molybdenum trioxide (100) covered by vanadium tetrasulfide (11-1) was studied in r2SCAN+rVV10, where its separation work equals 0.252 J/m^2, its minimum distance across the interface d_min equals 2.85 Å and its dipole potential step across the interface equals -1.86 eV.
Fm-3m PbSe(111) on P63/mmc MoS2(0001) was studied in r2SCAN+rVV10, where its separation work equals 0.282 J/m^2, its minimum distance across the interface d_min equals 3.23 Å and its dipole potential step across the interface equals -0.696 eV.
Within r2SCAN+rVV10, manganese titanate (10-14) covered by platinum(II) sulfide (112) is found to have a separation work of 1.25 J/m^2, a minimum distance across the interface d_min of 2.05 Å and a dipole potential step across the interface of 0.640 eV.
Fm-3m K2SiF6(111) on Fm-3m NaCl(100) was studied in r2SCAN+rVV10, where its separation work equals 0.200 J/m^2, its minimum distance across the interface d_min equals 2.74 Å and its dipole potential step across the interface equals -0.574 eV.
Within r2SCAN+rVV10, red lead (110) covered by bcc tungsten(110) (remark: this method failed a lab check: work of separation) is found to have a separation work of 2.75 J/m^2.
Within r2SCAN+rVV10, Ba2ZnBi2(010) covered by calcium magnesium nitride (10-11) is found to have a separation work of 0.507 J/m^2, a minimum distance across the interface d_min of 3.01 Å and a dipole potential step across the interface of -0.0831 eV.
monoclinic alumina(100) covered by titanium cobalt antimonide (100) was studied in r2SCAN+rVV10, where its separation work equals 0.911 J/m^2, its minimum distance across the interface d_min equals 1.97 Å and its dipole potential step across the interface equals 0.243 eV.
Within r2SCAN+rVV10, Pd3S(110) covered by Pt3Ge(112) is found to have a separation work of 3.03 J/m^2, a minimum distance across the interface d_min of 2.25 Å and a contact potential difference of 0.0746 eV.